monoclinic Li2MgF4 (C2/m) was studied in rev-vdW-DF2, where its formation energy equals -3.31 eV/atom.

trigonal TiBF (P-3m1) was studied in r²SCAN+rVV10, where its formation energy equals -2.14 eV/atom.